Computed values

α-cristobalite SiO2(101) with 4.9 single silanols per nm², Cl atom (in Cl3HMoS; bonded to Mo; one of 3 alike) of the adsorbed product of the step O-MoCl4* + H2S → O-MoCl3(SH)* + HCl (earlier: MoCl5 binds at O-H and loses Cl as HCl), coverage 0.61 per nm²; HSE06 ΔSCF on r²SCAN+rVV10 geometries (remark: its lab check passed, but had no case like this; the product may have lower forms); Cl 2p3/2 core-electron binding energy (CEBE) from the adsorbate-free substrate's vacuum level on a scale anchored to one measured line: 204.91 eV
OH-terminated amorphous HfO2 (6.7 OH nm⁻²), reaction O-H* + Hf(MeCp)2Me2 → O-Hf(MeCp)2Me* + CH4 (Hf(MeCp)2Me2 = dimethylbis(methylcyclopentadienyl)hafnium) at a full inhibitor layer of aniline (bound by aniline + OH* → C6H6N* + H2O; 4.2 per nm²), less one molecule per cell,, 1.19 nm² surface unit cell; ωB97M-V//r²SCAN+rVV10 (remark: not checked against measurements; a surface atom is drawn up, over an unknown barrier; an unconfirmed saddle; one patch of a glass that a learned potential made); ETS − E(separated reactants): 1.25 eV; ΔE‡ (from the adsorbed state): 2.23 eV; shift of the transition-state energy by the inhibitor, inhibited less uninhibited surface, each at its best site: 1.69 eV
step in which adsorbed CH3C(CH2)(O)C(CH2)CH2 and adsorbed O react to give adsorbed CH3C(CH2)(O)C(CH)CH2 and adsorbed OH on Ru(10-11); harmonic transition-state theory on optB88-vdW//rev-vdW-DF2 (remark: the same calculation in rev-vdW-DF2 missed its lab check on barriers); log10 of the forward rate constant in s⁻¹ at 200 °C, per site at unit coverages: -3.0; log10 of the forward rate constant in s⁻¹ at 300 °C, per site at unit coverages: -0.1; log10 of the forward rate constant in s⁻¹ at 400 °C, per site at unit coverages: 1.9; common logarithm of the rate constant of the back reaction in s⁻¹ per site, at 300 °C and unit coverages: 2.5
amorphous InGaZnO4 (a-InGaZnO4), O atom (bonded to 2 In and 2 Ga; 3.83 Å from the defect) at interstitial H (charge -1; as H on metal; nearest metals Ga at 1.8 Å, In at 1.9 Å, Ga at 2.7 Å, Zn at 3.0 Å and In at 3.1 Å); LAK on r²SCAN geometries (remark: such values missed their lab check; a learned potential made the glass; usually not the lowest form at this charge); ¹⁷O quadrupolar coupling constant C_Q: -2.81 MHz
clean Mo(110) surface, reaction MoOCl4 → MoCl4* + O* at a full inhibitor layer of butanal (bound by butanal → C4H7O* + ½ H2; 5.9 per nm²), surface cell area 1.54 nm², p = 10 Pa; transition-state theory on rev-vdW-DF2//r²SCAN+rVV10 (remark: not checked against measurements; an unconfirmed saddle; each molecule is taken to wait as the bound ion; its electronic state is in doubt; the adsorbed precursor is ionized, so this holds only at about one per cell; with estimated vibrations); Arrhenius activation energy Ea with the adsorbed state as initial state, T = 400 °C: 2.34 eV; log10 of the rate constant from the adsorbed state in s⁻¹ at 400 °C: -5.3; log10 of the one-way (forward) rate per site in s⁻¹ at 400 °C, with no reverse reaction: -6.4